Simulation summary

Crystal  Symmetry  Case  Theory  Remark  Result
H at an N vacancy near the interface of hexagonal BN with monolayer WSe₂  -  1.9 Å into the h-BN from interface 1  HSE06+D3(BJ)  one site in one model; its depth differs with its charge  net spin polarization N↑ − N↓ in charge state 0 0.00 Bohr magnetons; shortest bond length of the H atom, to B, charge state 0 1.189 angstrom; IAO charge of the H atom, charge state 0 -0.01 e
wurtzite aluminium nitride  -  Sc_Al–V_Al pair, charge -1, spin 1, about Cs symmetry, nucleus: Al with 4 N at 1.87 to 1.90 Å, 1.87 Å from the atom with the most spin, mean of 2 alike  DD-PBE0 on HSE06 geometries  -  ²⁷Al quadrupolar coupling constant 3.56 MHz; ∫(ρ↑ − ρ↓) dV over the atom's Voronoi cell 0.000 electrons
(110) surface of molybdenum with a 2×1 superstructure of oxygen in threefold hollows at half-monolayer coverage  -  C atom (in C11H19O2; bonded to O and 2 C; one of 2 alike) of reacted 2,2,6,6-tetramethyl-3,5-heptanedione (enol) (split into C11H19O2 (on Mo) and H (on O)), surface coverage 0.55 nm⁻²  r²SCAN+rVV10  other products may be lower  C–O bond length 1.30 angstrom; smallest bond length d(C–C) 1.39 angstrom; longest C–C bond length 1.53 angstrom; vertical offset Δz from the highest non-H atom of the pre-adsorption surface 1.9 angstrom
elemental rhodium  Fm3̄m, No. 225  vacancy-assisted Os migration, occupying the Rh lattice site, associated with a missing Rh atom  RPBE on r²SCAN geometries  the same calculation in r2SCAN missed its lab check on differences between solutes  intrinsic diffusion activation energy (equilibrium vacancies) 4.15 eV; extrinsic diffusion activation energy (fixed vacancy concentration) 2.39 eV
adsorbed Al(CH₃)₃ on the Al-terminated (110) surface of Al₃Ta at a preadsorbed Al coverage of 17.2 atoms nm⁻²  -  1.4 nm² of surface per periodic cell  RPBE//rev-vdW-DF2  the same calculation in rev-vdW-DF2 missed its lab check on clean surfaces; an adsorbed state may be short-lived; it binds differently on the clean surface  adsorption energy penalty vs. the clean surface (positive = weaker binding) 0.29 eV
an α-In2Se3-type monolayer of AlGaSe3 (Se-Al-Se-Ga-Se from the bottom)  -  relaxed from a polar start, fourfold metal below and sixfold above  r²SCAN+rVV10  another form is lower than the polar one  lattice parameter 3.772 angstrom
gas-phase protolysis Rh(EtCp)(chd) + HBr → Rh(chd)Br + EtCpH  -  EtCpH: 1-ethylcyclopentadiene, chd: 1,3-cyclohexadiene  r²SCAN-D4//ωB97X-D3(BJ)  the same calculation in ωB97M-V missed its lab check on transition metals' reaction enthalpies  ΔHr(T = 298 K) 64.6 kJ mol⁻¹
m-hafnium(IV) oxide  -  Ca_Hf–Fᵢ pair, net spin moment: 1 μB for charge -2, 0 μB for charge -3, metastable defect configuration for charge -2  HISS  one charge is never the lowest (negative U); such values missed their lab check  PL band width W(0 K) for electron capture by the -2 state 0.64 eV
fluorinated α-Al2O3(0001), with 10.2 F per nm²  -  reaction Al(en)* + 3 F* → Al vacancy + AlF3(en)(g) (en = ethylenediamine) at a top Al atom (originally bonded to 3 F and 3 O), in a rebuilt form of the surface, 1.37 nm² cell  RPBE//r²SCAN+rVV10  not checked against measurements; a state may be metastable; the surface has many rebuilt forms, and lower ones may exist  E_des(etch product) 3.20 eV
the reaction IrO(chd)* → IrO* + chd* on Ir(100)  -  chd: 1,3-cyclohexadiene  RPBE//rev-vdW-DF2  the barrier may be far too high, as the path may not begin at the reactant's lowest pose; DFT didn't follow the whole path; the saddle is mainly another motion than the bond's breaking  activation barrier relative to the adsorbed reactant 1.73 eV
ruthenium monosilicide  Pm3̄m, No. 221  under (110)[11̄1] shear, all other stress components relaxed  DFT (r2SCAN)  past the first instability in r2SCAN  elastic strain energy per atom at a shear strain of 14% 100.8 meV per atom; elastic strain energy per atom at a shear strain of 17.5% 149.7 meV per atom; elastic strain energy per atom at a shear strain of 19.8% 182.9 meV per atom; elastic strain energy per atom at a shear strain of 21% 201.1 meV per atom; elastic strain energy per atom at a shear strain of 22.8% 226.5 meV per atom; elastic strain energy per atom at a shear strain of 24.5% 251.5 meV per atom
a-Ga-Zn-O (cation ratio Ga:Zn = 2:1)  -  O atom (bonded to 1 Ga and 2 Zn; 2.72 Å from the defect) at an O vacancy holding one H (charge +1; as H on metal; the missing O was bonded to 2 Ga and 1 Zn; nearest metals Ga at 1.8 Å, Zn at 2.1 Å, Ga at 2.7 Å, Ga at 3.6 Å and Ga at 3.6 Å)  LAK on r²SCAN geometries  such values missed their lab check; a learned potential made the glass  electric quadrupole coupling constant C_Q of the O-17 nucleus 5.15 MHz
one Na atom on free-standing monolayer 1H-TaS2 with two S vacancies, one in each face and as close as they can be  -  -  r²SCAN+rVV10 on rev-vdW-DF2 geometries  this method missed its lab check; noisy, as this method makes the sheet falsely magnetic  relative energy of the deepest site (zero: adatom on pristine sheet) 0.14 eV
a-In–Ga–Zn–O with cation ratio In:Ga:Zn = 10:1:1  -  Ga atom (bonded to 4 O; 3.06 Å from the defect) at two interstitial H from a split H2 (charge 0; as one H on metal and a hydroxyl; the metals nearest to either H are In at 1.9 Å, In at 2.0 Å, In at 2.5 Å, In at 2.6 Å and In at 2.7 Å)  DFT (r2SCAN)  such values missed their lab check; a learned potential made the glass  ⁷¹Ga QCC (C_Q) 13.7 MHz; quadrupolar asymmetry parameter ηQ 0.61
amorphous In-Ga-Zn oxide (In:Ga:Zn = 2:1:3)  -  O atom (neighbours Ga at 1.87 Å (which has 5 O), Zn at 1.97 Å (4 O), In at 2.18 Å (6 O), In at 2.49 Å (6 O)), defect-free, quenched sample 6, 1 eV broadening, energy scale calibrated to ZnO's measured peak  LAK with a full core hole on r²SCAN geometries  not checked against measurements; a learned potential made the glass  O K-edge absorption intensity at the top of peak 1 of 5 (as a cross section) 0.77 Mb; cross section at the 2nd of 5 maxima in the O K-edge NEXAFS 0.70 Mb; absolute height of the 3rd of 5 oxygen K-edge absorption peaks 0.61 Mb; O K-edge absorption cross section at the 4th of 5 peaks 0.57 Mb; O K-edge absorption cross section at the 5th of 5 peaks 0.45 Mb
TiN(100) (clean surface)  -  Cl atom (bonded to Sn, and to Ti of the surface; one of 4 alike) of intact adsorbed SnCl4, surface coverage 0.86 nm⁻²  r²SCAN ΔSCF on r²SCAN+rVV10 geometries  not checked against measurements  Cl 2p3/2 BE shift (after adding the work function of the surface without adsorbates, reference: Cl attached to Sn in SnCl₄ vapor) -4.62 eV; Cl 2p3/2 BE shift, initial-state part (adsorbate-free surface WF added, reference: Cl bonded to Sn in gas-phase SnCl₄) -2.54 eV; electronic relaxation part of the work-function-corrected chlorine 2p3/2 XPS shift vs. Cl attached to Sn in SnCl₄ vapour (Φ of the adsorbate-free surface added) -2.08 eV